a-InGaZnO₄ at a low density of 4.75 g/cm³, O vacancy (charge +1; the missing O was bonded to 2 In and 1 Ga; nearest metals In at 1.6 Å, Ga at 1.9 Å, Zn at 2.5 Å, In at 2.8 Å and Ga at 3.0 Å) by HSE06 on r2SCAN geometries (remark: not checked against measurements; a learned potential made the glass; this form is never the stable one in HSE06) => rms width of the whole ESR spectrum from In, Ga and H hyperfine coupling 203.6 mT, root-mean-square width of the entire electron spin resonance spectrum arising from indium, gallium and hydrogen hyperfine interactions (neglecting the nucleus that broadens it most) 18.2 mT, unpaired-spin participation ratio relative to the cell size (about 170 atoms) 0.048